First-principles data

Task: estimate the r2SCAN result for cubic Ag₂Zn₂F₇ (space group Fd3̄m).
Answer: mean Bader charge on silver atoms 1.09 e, mean Bader charge on zinc atoms 1.52 e and mean Bader charge on fluorine atoms -0.75 e

Q: What does r2SCAN give for triclinic Ni₃RhIr (space group P1̄)?
A: The DOS at the Fermi level (SOC included) is 1.04 per eV per atom and the cohesive energy with SOC is 5.05 eV per atom.

Q: What does r2SCAN give for monoclinic Sr₃Zn₄Ga₂ (space group C2/m)?
A: The volume is 24 Å³ per atom.

Task: estimate the r2SCAN result for monoclinic Ba₃Ca₂Ge₂N₆ (space group C2/c).
Answer: ∂E_g/∂p 44.7 meV/GPa, theoretical hydrostatic deformation potential of the gap (dE_g/dlnV) -3.25 eV, theoretical direct-gap volume deformation potential a_V -2.69 eV and K 72.8 GPa